Calculated properties

With PBE, we obtain for Mn2NiCuSb2 in R3m (-1.6% axial strain in the [0001] direction) a magnetic moment of 1.45 μB per atom.